r2SCAN predicts that Na2LiBe2F7 [P-421m] has an effective mass of electrons of 0.64 mₑ.
r2SCAN+rVV10 gives C21H15NO8 [P1] an effective mass of electrons of 9.70 mₑ.
r2SCAN+rVV10 predicts that MgGeO3 [P21/m] has an effective mass of electrons of 0.39 mₑ.
r2SCAN+U predicts that AlCoO3 [R-3] has an effective mass of electrons of 2.40 mₑ.
r2SCAN gives GaCu2Ac3O9 [P-3m1] an effective mass of electrons of 0.55 mₑ.
r2SCAN+U gives ScMoO4 [Pbcn] an effective mass of electrons of 2.40 mₑ.
r2SCAN predicts that GaScCu2O4 [P-3m1] has an effective mass of electrons of 0.52 mₑ.
r2SCAN gives NbLi2Cl6 [Pnnm] an effective mass of electrons of 8.10 mₑ.
r2SCAN+rVV10 predicts that Ba3SeS2 [Immm] has an effective mass of electrons of 0.44 mₑ.
r2SCAN gives Cd2BaK2H8 [R-3m] an effective mass of electrons of 0.86 mₑ.
r2SCAN+rVV10 predicts that U2CeK3Se6 [C2/m] has an effective mass of electrons of 0.48 mₑ.
r2SCAN+rVV10 gives In4Br7 [R-3m] an effective mass of electrons of 0.57 mₑ.
r2SCAN+rVV10 gives Pb2HgO6S [P-1] an effective mass of electrons of 0.75 mₑ.
r2SCAN+rVV10 predicts that In2Tl2TeSe3 [Fmm2] has an effective mass of electrons of 0.47 mₑ.
r2SCAN+rVV10 predicts that CsAsH2 [Pmmn] has an effective mass of electrons of 0.63 mₑ.
r2SCAN+rVV10 predicts that C6H8GdNO9S [P-1] has an effective mass of electrons of 25.00 mₑ.
r2SCAN+rVV10 predicts that Y2ErCs3Te6 [C2/m] has an effective mass of electrons of 0.46 mₑ.
r2SCAN+rVV10 predicts that Y2TbRb3Te6 [C2/m] has an effective mass of electrons of 0.50 mₑ.
r2SCAN+rVV10 predicts that AuI7 [P-1] has an effective mass of electrons of 1.20 mₑ.
r2SCAN predicts that Li4GaSbO6 [C2] has an effective mass of electrons of 0.53 mₑ.
r2SCAN predicts that PaCa2Rb3O6 [C2/m] has an effective mass of electrons of 13.00 mₑ.
r2SCAN+U predicts that TiCr3Li3O8 [R-3m] has an effective mass of electrons of 3.70 mₑ.
r2SCAN gives Ba2Y2O5 [C2/m] an effective mass of electrons of 0.74 mₑ.
r2SCAN+U+rVV10 gives Mn2Tl3Br2Cl5 [I4/mmm] an effective mass of electrons of 0.58 mₑ.